compound & symmetry & case & method & total energy per atom referenced to zero strain [meV per atom] & τ [GPa] \\
\hline
tetragonal Mg$_4$AlNbO$_8$ (magnesium aluminum niobium oxide) & I-4 & +2.25% shear deformation between [001] and [100] & MACE-MPA-0+D3(BJ) (machine-learned potential) & 0.936 & 1.044 \\